gaseous S(NEtMe)2⁻, doublet, in loosely held pieces, anion of: bis(ethylmethylamido)sulfur
functional: ωB97X-D3(BJ)
remark: the ion is at best metastable
shortest S–N distance: 1.766 angstrom